With HSE06, we obtain for a Sb<sub>Ge</sub>-Vac<sub>Ge</sub> pair in diamond-cubic Ge (at the measured lattice, charge -2, spin 1/2, about Cs symmetry, nucleus: Ge with 4 Ge at 2.46 to 2.53 Å, 2.53 Å from the atom with the most spin, mean of 2 alike) (remark: probably depends on the cell's size; the isotropic part lacks core polarization) an isotropic ⁷³Ge hyperfine coupling a of -22.2 MHz and an axial ⁷³Ge hyperfine coupling b (A∥ = a + 2b) of -3.40 MHz.
Calculations on an Y<sub>Ge</sub>-Y<sub>Ge</sub> pair in alpha-quartz GeO<sub>2</sub> in P3<sub>1</sub>21, trigonal (charge -1, spin 1/2, about C1 symmetry, nucleus: Ge with 5 O at 1.78 to 1.93 Å, 1.81 Å from the atom with the most spin) with HSE06 (remark: this charge is never the stable one; the isotropic part lacks core polarization) yield an isotropic ⁷³Ge hyperfine coupling a of 23.7 MHz and an axial ⁷³Ge hyperfine coupling b (A∥ = a + 2b) of 0.33 MHz.
With PBEsol on HSE06 geometries, we obtain for Sn on Ge's site next to a vacancy of Si in zinc-blende SiGe in F-43m (an ordered alloy, charge 0, spin 1, about C3v symmetry, nucleus: Ge with 3 Si at 2.40 to 2.45 Å, with the most spin, mean of 3 alike) (remark: the ground state is unsure; probably depends on the cell's size; the isotropic part lacks core polarization) an isotropic ⁷³Ge hyperfine coupling a of -39.4 MHz and an axial ⁷³Ge hyperfine coupling b (A∥ = a + 2b) of -4.07 MHz.